According to rev-vdW-DF2, the reaction CH3* → CH2* + H* on Rh(111) precovered with 6.0 CH3 per nm² (1.01 nm² cell) (remark: this method missed its lab check on clean surfaces' barriers; the search may have missed a lower arrangement of the layer) has a forward activation barrier from the adsorbed reactant of 0.41 eV, an activation barrier for the back reaction starting from separately adsorbed products of 0.56 eV and an E_TS(covered) − E_TS(clean), both relative to the gas phase of 0.17 eV. According to PBE0-D3(BJ)/SMD//B3LYP-D4, the aqueous cleavage of the B-O bond of B(OH)2-OSi(OH)3 (a cluster model of borosilicate glass) by water (helped by acetic acid) (3 further explicit waters, etchant at 1 mol/L, associative path) (remark: this method missed its lab check; the change with temperature is unreliable) has a log₁₀(k_TST/s⁻¹) per bond (80 °C, [etchant] = 1 M) of 4.7. According to ωB97M-V//ωB97X-D3(BJ), the gas-phase dissociation Rh(allyl)(CO)3⁻ (rearranged) → Rh(CO)3⁻ + allyl (remark: not checked against measurements) has a dissociation energy (T = 0 K) of 0.69 eV. According to detailed balance with unit sticking on rev-vdW-DF2, Al(N(CH₃)₂)2I/Al₃Sc(111) (Al/Sc termination) (remark: this method missed its lab check on binding energies; some starts fell apart, so it may be short-lived) has a log10 k_des (s⁻¹) at 200 °C of -2.8, a log10 k_des (s⁻¹) at 300 °C of 1.1 and a log10 k_des (s⁻¹) at 400 °C of 3.8. At the r2SCAN level, a Re(Si) center in beta-Si₃N₄ [P6₃/m] (defect charge of -1) (remark: such values missed their lab check) shows an initial-state N 1s core-level binding energy shift relative to the pristine crystal for an atom 1.9 Å from the defect center of -0.55 eV, a N 1s core-electron binding energy shift ΔCEBE referenced to defect-free bulk (initial-state model, mean of 2 atoms at a distance of 2.0 Å from the defect centre) of -1.25 eV, an initial-state N 1s core-level binding energy shift relative to the pristine crystal for an atom 2.1 Å from the defect center of -0.98 eV, an initial-state N 1s core-level binding energy shift relative to the pristine crystal for an atom 2.5 Å from the defect center of 0.35 eV, a N 1s binding energy shift from the defect-free crystal in the initial-state approximation, for one atom 3.3 Å from the defect centre (lower value of 2 site types at this distance) of -0.53 eV and a N 1s BE(defective) − BE(pristine), initial state only, 2-atom mean for the higher-valued of 2 kinds of site at 3.3 Å from the defect centre of -0.28 eV. At the PBEsol on HSE06 geometries level, interstitial H next to interstitial O in bixbyite In2O3 [Ia-3] (charge 0, spin 1/2, about C1 symmetry, nucleus: O with 4 In at 2.16 to 2.22 Å, 2.52 Å from the atom with the most spin) (remark: this charge is never the stable one) shows a Fermi contact hyperfine coupling a_iso of ¹⁷O of -15.8 MHz, an electron–nuclear dipolar coupling constant T for ¹⁷O (A∥ = A_iso + 2T) of -21.8 MHz, a ¹⁷O quadrupole coupling constant of -1.48 MHz and a N↑ − N↓ in the atom's Voronoi cell of 0.134 electrons. According to HSE06 ΔSCF on r²SCAN+rVV10 geometries, a C atom (in C12H14Hf; bonded to 3 C and Hf; C-C 1.41 to 1.49 Å, C-Hf 2.62 Å) of the adsorbed product of the step O-H* + O-Hf(MeCp)2(OMe)* → (O)2Hf(MeCp)2* + MeOH (earlier: Hf(MeCp)2Me(OMe) binds at O-H and loses Me as CH4) on hydroxylated monoclinic HfO2(-111), with 2.3 terminal OH and 2.3 bridging OH per nm² (coverage 0.76 per nm²) (remark: not checked against measurements; the product may have lower forms) has a core-level C 1s binding-energy shift (relative to C bonded to 3 C and Hf in gaseous Hf(MeCp)2Me(OMe)) of -0.12 eV. At the r²SCAN on r²SCAN+rVV10 geometries level, an F atom (in CHF2; bonded to C; one of 2 alike) of reacted CF2 (turned into CHF2 (with H from the slab, on Si)) on fully H-covered 4H-SiC(0001) (one adatom on each surface Si site) (θ = 1.02 nm⁻²) (remark: other products may be lower) shows a Bader charge on F in the ground state of -0.67 e, a final-state partial charge on F from Bader analysis, including the charge of the core hole of 0.05 e and an extra electrons in the adsorbate's Bader volumes with the core hole relative to the ground state (overestimate of charge transfer) of 0.19. At the RPBE//rev-vdW-DF2 level, the reaction TiCl4(g) + 52/9 [Al(CH3)2Cl]2(g) + 13/2 H2(g) → Al3Ti(s) + 13/9 Al(CH3)3(g) + 52/9 Al(CH3)Cl2(g) + 4/3 AlCl3(g) + 13 CH4(g) (remark: this method missed its lab check, putting depositions too far uphill) shows a reaction energy (electronic) of -3.41 eV, a Gibbs free energy of reaction at 200 °C and 1 bar partial pressure of each gas of -8.07 eV, a Gibbs free energy of reaction at 300 °C and 1 bar partial pressure of each gas of -9.16 eV and a Gibbs free energy of reaction at 400 °C and 1 bar partial pressure of each gas of -10.20 eV. According to r²SCAN on RPBE geometries, the basal ⟨a⟩ edge dislocation in Co [P63/mmc] (Burgers vector 1/3⟨11-20⟩, line along ⟨1-100⟩, glide plane (0001), dipole array with cores 22 Å apart) (remark: not checked against measurements; this method wrongly puts fcc cobalt below hcp) has a total dislocation energy per unit length, core plus elastic of 0.664 eV/Å. At the PBEsol level, a Cr(Mg) center in MgO [Fm3̄m] (q = +1, spin state 2S = 3) shows an isotropic on-site force constant of Cr of 21.6 eV/Å². At the LAK on r²SCAN geometries level, an H atom (neighbours Ga at 1.59 Å (which has 3 O); nearest O at 2.72 and 2.75 Å) at an O vacancy holding one H (charge -1; as H on metal; the missing O was bonded to 2 In, 1 Ga and 1 Zn; nearest metals Ga at 1.7 Å, Zn at 2.6 Å, In at 2.6 Å, In at 3.0 Å and Zn at 3.4 Å) in amorphous InGaZnO₄ with a low mass density of 4.75 g cm⁻³ (remark: such values missed their lab check, which had only other elements; a learned potential made the glass; it may ionize in a larger cell; metals trap two of the electrons, and in HSE06 such forms are almost never as stable as charge +1; includes a lasting rearrangement of the glass) shows a ²H quadrupole coupling constant C_Q of 0.073 MHz and a quadrupole asymmetry parameter η of 0.07. According to HSE06 on r²SCAN geometries, an O atom (bonded to 3 Ga at 1.89 to 2.00 Å) in amorphous Ga-Zn-O with Ga:Zn = 5:1 (quenched, defect-free, sample ID 1) (remark: such values missed their lab check; a learned potential made the glass) has a ¹⁷O quadrupolar coupling constant C_Q of 5.83 MHz. According to PBE0-D3(BJ), the gas-phase reaction TeHI → Te + HI has a size of the imaginary frequency along the reaction coordinate at the transition state of 350 cm-1, an internuclear distance of the partially broken Te-H bond in the activated complex of 2.580 angstrom, an internuclear distance of the partially broken Te-I bond in the activated complex of 3.240 angstrom and a forming I-H bond length in the transition state of 1.638 angstrom. At the PBEsol ΔSCF on r²SCAN+rVV10 geometries level, a Br atom (no bond to the surface; accepting 2 H bonds from O) of reacted HBr (split into Br (with no bond to the surface) and H (on O)) on O-terminated TiN(111) (1 ML of O on the sites of the next N layer, with H on one third of the O atoms) (θ = 1.08 nm⁻²) (remark: not checked against measurements; an idealized termination; other products may be lower) shows a BE(Br 3d5/2) + Φ(adsorbate-free surface) − BE(Br 3d5/2, Br bonded to H in HBr gas) of -5.79 eV. At the HISS level, O vacancy with 2 added H atoms near the amorphous Al₂O₃/amorphous In₃GaZn₂O₈ interface (within non-crystalline In₃GaZn₂O₈, 0.4 Å from interface no. 1) (remark: one site in one model; a lower structure may be missing; the passivant doesn't stay bonded at the defect; not checked against measurements) shows a passivation reaction energy referenced to H₂ molecules, with the Fermi level at mid-gap of amorphous In₃GaZn₂O₈ (negative = exothermic) of -3.44 eV. According to ωB97X-D3(BJ), the activated complex through which MoF₆ and Al(CH₃)₂Cl exchange ligands in the gas phase to form MoClF₅ and Al(CH₃)₂F (spin multiplicity 1, reaction step 1/2) has a magnitude of the imaginary wavenumber of 88 cm-1 and a Σq_Hirshfeld (atoms of reactant 1) of 0.20 e. According to r²SCAN-D4//ωB97X-D3(BJ), gas-phase dissociative attachment (e + ZnF(NH₂) → NH₂⁻ + ZnF) (remark: not checked against measurements) has a thermochemical onset at 0 K of 2.82 eV. At the HSE06 on r²SCAN+rVV10 geometries level, bulk tetragonal (P42/nmc) Hf0.5Zr0.5O2 (ordered alloy, clamped to the polar phase's lattice in its (100) plane, pseudocubic indices, fourfold axis in the plane along the polar phase's long axis) (remark: not checked against measurements) shows a computed energy gap of 6.00 eV. According to ωB97X-D3(BJ), gaseous LaF⁻ (doublet, anion of: lanthanum monofluoride) has a La–F interatomic distance of 2.167 angstrom. According to r2SCAN, phosphorus at the coincidence-lattice interface between Ru(0001) and the Ta-terminated (0001) face of WC-type TaN (1 solute per 1.01 nm², 16:13 surface unit cell match, twist angle 13.9°, TaN strain 2.2% and 2.2%) (remark: this method missed its lab check; an idealized interface, with no sites tried inside the TaN; the host has moments that may be an artifact; the conductor would break within itself first) has a Δ(2γ_int) per solute atom in the Rice-Wang model, solute on the TaN fracture surface (negative = embrittling) of -1.66 eV and a segregation-induced change in W_sep per unit area (solute staying on the TaN fracture surface) of -0.26 J m⁻². At the LDA level, w-Al₀.₆₇Sc₀.₃₃N:Gd with Gd at 2.08% of cation sites (fully relaxed, single Al₃₁Sc₁₆GdN₄₈ SQS) (remark: not checked against measurements) shows a lattice constant a of 3.261 angstrom and a c-axis lattice parameter of 4.925 angstrom. At the HSE06 level, a Taᵢ center in sapphire (Al₂O₃) (remark: a lower state may be missing; the guest may have taken a host atom's site; a further charge may be stable; this method missed its lab check) shows a highest stable charge state of 5 e. According to r2SCAN, an O atom (bonded to 2 Ga and 1 Zn; 3.06 Å from the defect) at an O vacancy (charge 0; the missing O was bonded to 3 Ga; nearest metals Ga at 1.4 Å, Ga at 1.7 Å, Ga at 1.9 Å, Zn at 3.5 Å and Zn at 3.5 Å) in amorphous 1:3:2 indium-gallium-zinc oxide (remark: not checked against measurements; a learned potential made the glass; with the core hole its sign may differ) has an initial-state O 1s core-level shift (CLS) from the mean O binding energy in the defect-free film of -0.04 eV and an O 1s binding energy shift without final-state effects, relative to the same atom in the absence of the defect of -0.32 eV.